First-principles data

clean α-Al$_{2}$O$_{3}$(0001) surface, reaction SiH3* → SiH2* + H* (further dissociation; following SiH3(NiPr2) → SiH3* + NiPr2*; the grafted Si is bonded to one O of the surface), A = 1.37 nm² per surface cell / transition-state theory on r²SCAN+rVV10 (remark: not checked against measurements) / log10 of the rate constant of crossing the barrier in s⁻¹ (100 °C): 8.0 / log10 of the rate constant of crossing the barrier in s⁻¹ (200 °C): 8.9 / log10 of the rate constant of crossing the barrier in s⁻¹ (300 °C): 9.4 / log10 of the rate constant of crossing the barrier in s⁻¹ (400 °C): 9.8
gaseous SiBr, name: bromosilylidyne radical / G0W0@ωB97X-D3(BJ)//ωB97X-D3(BJ) (remark: not checked against measurements) / binding energy of occupied level 1 (counted from the highest, with levels of like energy grouped): 7.5 eV / binding energy of occupied level 2 (counted from the highest, with levels of like energy grouped): 10.8 eV / binding energy of occupied level 3 (counted from the highest, with levels of like energy grouped): 11.3 eV / binding energy of occupied level 4 (counted from the highest, with levels of like energy grouped): 11.6 eV / binding energy of occupied level 5 (counted from the highest, with levels of like energy grouped): 15.4 eV / binding energy of occupied level 6 (counted from the highest, with levels of like energy grouped): 16.0 eV